Simulation summary

Calculations on Hf3N2O3 (Cmcm) (at 8 GPa) with PBE yield a maximum distance from Hf to its first-shell neighbors of 2.274 angstrom and a volumetric change of -3.928 %.
With PBEsol, we obtain for m-HfO2 (uniaxial strain ∥ [001]: -2%) a maximum distance from Hf to its first-shell neighbors of 2.199 angstrom and a strain averaged over the two transverse directions of 0.382 %.